Computed values

Task: estimate the rev-vdW-DF2 result for the band of the antisymmetric Si-C stretch of CH3 bonded to Si (mixed with the rock of CH3 bonded to Si; 2 modes per cell) at the reacting site after the step O-H* + SiMe3(NMe2) → O-SiMe3* + HNMe2 on dried amorphous SiO2, with strained, exposed Si and 1.4 free OH per nm² (1.5 nm² cell) (remark: one small patch, and a learned potential made the glass; the product may have lower forms).
Answer: d_avg of the bonds involved in the stretching mode 1.870 Å

Task: estimate the GGA-PBEsol result for the band of the O-H stretch of hydrogen-bonded OH bonded to Ga and In (one mode per cell) at the reacting site before the step O-H* + AlMe3 → O-AlMe2* + CH4 on amorphous InGaZnO4 surface model (OH coverage = 6.9 nm⁻²) (cell covering 1.2 square nanometres) (remark: one small patch, and a learned potential made the glass).
Answer: d_avg of the bonds involved in the stretching mode 1.003 Å

Task: estimate the r2SCAN+rVV10 result for the band of the antisymmetric N-H stretch of weakly hydrogen-bonded NH2 bonded to Hf and Si (one mode per cell) at the reacting site after the step N-H* + HfCl4 → N-HfCl3* + HCl on a-Si3N4 with NH2 and NH surface densities of 4.3 and 4.3 nm⁻² (cell covering 1.2 square nanometres) (remark: one small patch, and a learned potential made the glass; the product may have lower forms).
Answer: d_avg of the bonds involved in the stretching mode 1.016 Å, Cartesian force constant of the bonded pair projected onto the bond axis 40.1 eV/Å² and d(H···N) 2.32 Å

Q: What does rev-vdW-DF2 give for the band of the Si-H stretch of SiH bonded to three Si (4 modes per cell) at the reacting site before the step Si-H* + Hf(OMe)4 → Si-Hf(OMe)3* + MeOH on Si(100)-(2×1):H with one H bonded to each Si of every dimer (cell covering 1.2 square nanometres)?
A: The d_avg of the bonds involved in the stretching mode is 1.505 Å.

Q: What does rev-vdW-DF2 give for the band of the O-H stretch of hydrogen-bonded OH bonded to two Al (2 modes per cell) at the reacting site before the step O-H* + HfBr4 → O-HfBr3* + HBr on OH-terminated α-Al2O3(0001) with 15.3 bridging OH nm⁻² (cell covering 1.4 square nanometres)?
A: The d_avg of the bonds involved in the stretching mode is 0.986 Å.